DFT results

r2SCAN predicts that Al$_{2}$CuRh (space group Fm$\bar{3}$m) has an area-weighted mean surface energy from the Wulff construction of 1.50 J/m^2, a flatness of the crystal's equilibrium form of 1, an elongation of the equilibrium crystal habit of 1, a sphericity of the equilibrium crystal shape of 0.92 and an energy of formation for a particle 5 nanometres in size of -0.514 eV atom⁻¹.